compound  case  functional  remark  result
TiN(001) on KCl(110) (rock salt structure)  -  r²SCAN+rVV10  -  spacing 2.84 Å
crystalline NbTiN2 on amorphous HfSiO4 with 4.5 O/nm² between them  -  r²SCAN with HSE06 band edges  a learned potential made the glass; doubtful  hole barrier 3.597 eV
CoAl (100) [Pm-3m] contact on ZnAs2 (100) [P21/c]  -  r²SCAN+rVV10 with HSE06 band edges  this method failed a lab check: a barrier's change between two metals on one substrate  electron barrier 0.24 eV; hole barrier 0.64 eV
KTaxNb1−xO3 (x = 0.75)/KxAg1−xNbO3 (x = 0.5) heterostructure on a (001) LaGa0.75Lu0.25O3 substrate  -  a dielectric-dependent hybrid + SOC  this method failed a lab check: barrier for electrons  electron barrier from the first layer into the second -0.346 eV
oxygen on an interstitial interface site of a NiGe(101) film on Ge(111)  0.9×10¹⁴ cm⁻²  r²SCAN  another sort of site lies lower; the Fermi level reaches a band edge; an idealized interface; this method failed its lab check  shift of the electron barrier (doped less clean) 0.03 eV
Y2In on SiGe (110)  -  r²SCAN with HSE06 band edges  this method failed its lab check  electron barrier 0.61 eV; hole barrier 0.43 eV
La0.5Bi0.5GaO3/Na0.5Ag0.5Ta0.25Nb0.75O3 on SrTiO3(001)  -  a dielectric-dependent hybrid + SOC  -  hole barrier from the first layer into the second -0.183 eV; calculated first layer's gap 4.110 eV; calculated second layer's gap 2.681 eV
ScSn2 on InP (100)  -  r²SCAN with HSE06 band edges  this method failed its lab check  electron barrier 0.27 eV; hole barrier 1.07 eV
NiAl (111) [Pm-3m] on an AlNbO4 (001) [C2/m] substrate  -  r²SCAN+rVV10  this method failed a lab check: work of separation  work of separation 0.91 J/m²
Fm-3m PbSe(110) on Pca21 ZrO2(110)  -  r²SCAN+rVV10 with HSE06 band edges  -  valence offset (film less substrate) 3.00 eV
Ag(001) on Sr-ended SrHfO3(010) (orthorhombic perovskite structure)  -  r²SCAN+rVV10  this method failed a lab check: a work of adhesion's change between two substrates  work of separation 0.85 J/m²; work of adhesion (at most twice the metal's surface energy) 0.85 J/m²; contact angle 110 degrees
Nb6C5 on SiGe (110)  -  r²SCAN with HSE06 band edges  this method failed its lab check  electron barrier 0.62 eV; hole barrier 0.41 eV